Calculated properties

- Sn2Hg4SiGeAs8 (Amm2, #38): r2SCAN average nearest-neighbor distance around Ge (CN = 4) 2.468 angstrom
- Ga6InP7 (P1, #1), v_Ga^× center (site 2 of 3), cell size N_atoms = 28: r2SCAN (remark: doubtful: the moment doesn't fit the electron count, so bands are partly filled on this k-mesh) total spin moment per cell 1.667 Bohr magnetons, maximum local spin moment 0.398 Bohr magnetons